Within r²SCAN, a •N≡Ga2Al dangling bond with an added F, near the interface of Si3N4 on polar-face Al0.25Ga0.75N (1.0 Å into the Al0.25Ga0.75N from interface 2, the N face, (000-1), of Al0.25Ga0.75N against Si3N4) (remark: one site in one model; a nearby site is lower; a lower state of another sort isn't counted; the site was built around H, so may be tight; a lower structure may be missing; the passivant doesn't stay bonded at the defect; the defect moves or rebonds away from this site; its depth differs with its charge; not checked against measurements) is found to have an energy gained by binding F, relative to interstitial F 6.0 Å into Al0.25Ga0.75N, for EF at the Al0.25Ga0.75N valence-band edge of 2.78 eV.